compound	space group	case	method	remark	conduction-band effective mass [m_e]
Se1 Sn2 Te1	-	isolated sheet, +1% biaxial strain in its plane	DFT-LDA	-	0.17
Nb1 O6 Ta3	#2	+2.4% uniaxial strain along [100], other dimensions held	r²SCAN	doubtful	1.92
Pb2MgZnS4	Pm	on the lattice of Pb2MgZnSe4	DFT-LDA	doubtful: a control may not isolate what it is meant to, or may not be quite as described	0.52
TlNbOBr4	C2	+1.6% biaxial strain in the (010) plane, other dimensions held	DFT-LDA	-	0.75
O8 Ti1 Zr3	#215	+2.4% biaxial strain in the (001) plane	GGA-PBEsol	doubtful	2.45
Au1 O2 Y1	#194	-3% uniaxial strain along [11-20]	GGA-PBEsol	-	0.46
K2 Na2 Po1 Se1	#129	-	r²SCAN	-	0.22
carbon dioxide	#60	-	r2SCAN+D3(BJ)	-	0.71
C5H5BrClN	Pca21	-	HLE16	doubtful	7.53
Ag2 Mg1 Si1 Te4	#121	-	N12	-	0.11
CsGaTe2	Ama2	+0.75% shear strain between [100] and [001]	GGA-PBEsol	-	0.66
C8H8BrNO2	#4	-	r2SCAN+D3(BJ)	-	4.14
Al4 Hg1 Sb4 Te1	#160	-	GGA-PBEsol	-	0.07
SrCaPb	Pnma	+2.4% shear strain between [010] and [001]	r²SCAN	-	0.26
K2TiBr4I2	C2/m	-	GGA-PBEsol	doubtful	1.58
Cu4 S1 Sb4 Se3 Te4	#6	-	r2SCAN+D3(BJ)	-	0.12
Ge1 Mg2 S4	#227	-	r²SCAN	-	0.16
Cl1 F1 Na1	#139	-	PBEsol+D3(BJ)	-	1.00
titanium nitride bromide	#166	-0.75% biaxial strain in the (0001) plane	r2SCAN+D3(BJ)	-	1.25
Br2 H2 Si1	#15	-	r2SCAN+D3(BJ)-ATM	doubtful	0.78
wadsleyite (Mg2SiO4)	Imma	-	r²SCAN	-	0.40
Ag2 Hf1 Se3	#12	at 2 GPa	r²SCAN	-	1.58
Ca1 Pb2 Sr1 Te4	#74	Imma order with 62% unlike pairs	GGA-PBEsol	-	0.14
As2 Ba3 O8	#166	-	TASK	-	0.52